Simulation summary

Task: estimate the r2SCAN+rVV10 result for the band of the C-C stretch of CH bonded to two C (mixed with the bend of CH bonded to two C; skeletal bend at Si bonded to C and three O; the 3rd highest in wavenumber of 4 such; one mode per cell) at the reacting site after the step O-H* + SiPh(OMe)3 → O-SiPh(OMe)2* + MeOH on OH-terminated α-cristobalite SiO2(101) with 4.9 single Si-OH groups per nm² (cell area 1.6 nm²) (remark: such values missed their lab check in r2SCAN+rVV10; the product may have lower forms).
Answer: harmonic wavenumber 1324 cm-1

Task: estimate the PBEsol at r2SCAN's lattice result for the H–Fe complex (H_i–Fe_i) in Si (charge +1, Cs symmetry, local vibrational mode: the highest of 2, mainly a stretch of Si-H).
Answer: ω_harm (64-site cell, 1 k-point) 1229 cm-1